DFT results

Calculations on TiRuCoGa in F-43m (at 8 GPa) with DFT-PBEsol yield an electronic density of states near the Fermi level (within about 0.2 eV) of 0.129 states/eV per atom.

Calculations on Sr2MnPbTe4 in P2/m (on the lattice of Sr2CaPbTe4) with DFT-PBEsol yield a highest spin moment of any atom of 4.560 μB.